one W atom on suspended monolayer 1H-MoS2 where the two S atoms of one column are both exchanged for O; r²SCAN+rVV10 (remark: this method missed its lab check; a lower state that displaces an atom of the sheet isn't counted); adsorption energy at the most stable site, relative to the isolated atom (positive = bound): 4.70 eV; energy at the most stable site relative to bulk W: 3.66 eV; energy change from an adatom on the pristine sheet to the most stable site: -2.77 eV
single W atom on freestanding 1T-PtSe2 monolayer with two Se vacancies at nearest sites on opposite faces; HSE06+rVV10 on r²SCAN+rVV10 geometries (remark: the same calculation in r2SCAN+rVV10 missed its lab check; a lower state that displaces an atom of the sheet isn't counted); adsorption energy at the most stable site, relative to the isolated atom (positive = bound): 6.02 eV
lone manganese adatom on suspended monolayer 1H-WS2 with one oxygen dopant replacing an S atom of the upper face; rev-vdW-DF2 on r²SCAN+rVV10 geometries (remark: the same calculation in r2SCAN+rVV10 missed its lab check); adsorption energy at the most stable site, relative to the isolated atom (positive = bound): 0.89 eV; saddle-point energy for passing through, measured from the free-atom limit: 2.13 eV; energy change from an adatom on the pristine sheet to the most stable site: -0.45 eV; energy difference between the penetration transition state and an adatom on the pristine sheet, positive if the transition state is higher: 2.57 eV
single Li atom on free-standing graphene with a V_C monovacancy, 6% biaxial tensile strain; r²SCAN+rVV10 (remark: this method missed its lab check); adsorption energy at the most stable site, relative to the isolated atom (positive = bound): 3.34 eV; saddle-point energy for passing through, measured from the free-atom limit: -2.19 eV; energy at the most stable site relative to bulk Li: -1.72 eV; transition-state energy of through-layer migration, bulk lithium as reference: -0.57 eV; energy change from an adatom on the pristine sheet to the most stable site: -1.41 eV; energy difference between the penetration transition state and an adatom on the pristine sheet, positive if the transition state is higher: -0.26 eV
one Bi atom on free-standing monolayer h-BN with a 21.8° tilt boundary of pentagons and heptagons, with B-B bonds; RPBE on r²SCAN+rVV10 geometries (remark: the same calculation in r2SCAN+rVV10 missed its lab check); adsorption energy at the most stable site, relative to the isolated atom (positive = bound): -0.04 eV; saddle-point energy for passing through, measured from the free-atom limit: 7.17 eV; energy change from an adatom on the pristine sheet to the most stable site: -0.07 eV; energy difference between the penetration transition state and an adatom on the pristine sheet, positive if the transition state is higher: 7.06 eV
one Re atom on free-standing monolayer 1H-MoS2 with O in place of one S of the upper face; rev-vdW-DF2 on r²SCAN+rVV10 geometries (remark: the same calculation in r2SCAN+rVV10 missed its lab check; a second code binds it more weakly); adsorption energy at the most stable site, relative to the isolated atom (positive = bound): 3.58 eV; saddle-point energy for passing through, measured from the free-atom limit: -0.50 eV
single Ir atom on free-standing graphene with a V_C monovacancy, 2% biaxial tensile strain; HSE06+rVV10 on r²SCAN+rVV10 geometries (remark: the same calculation in r2SCAN+rVV10 missed its lab check); adsorption energy at the most stable site, relative to the isolated atom (positive = bound): 9.98 eV; energy change from an adatom on the pristine sheet to the most stable site: -8.63 eV
one In atom on free-standing graphene with a single C vacancy; RPBE on r²SCAN+rVV10 geometries (remark: the same calculation in r2SCAN+rVV10 missed its lab check); adsorption energy at the most stable site, relative to the isolated atom (positive = bound): 2.18 eV; saddle-point energy for passing through, measured from the free-atom limit: 2.41 eV; energy change from an adatom on the pristine sheet to the most stable site: -1.82 eV; energy difference between the penetration transition state and an adatom on the pristine sheet, positive if the transition state is higher: 2.78 eV